First-principles data

formula & case & method & remark & harmonic wavenumber [cm-1] \\
\hline
hydroxylated α-cristobalite SiO$_2$(101) (single silanols, 4.9 OH/nm²) & band of the torsion of OH bonded to Si (mixed with the bend of OH bonded to Hf; one mode per cell) at the reacting site after the step O-Hf(C5H5)2Cl* + H2O → O-Hf(C5H5)2(OH)* + HCl (earlier: HfCp2Cl2 binds at O-H and loses Cl as HCl), cell covering 1.6 square nanometres & rev-vdW-DF2 & such values missed their lab check in r2SCAN+rVV10; the product may have lower forms & 730 \\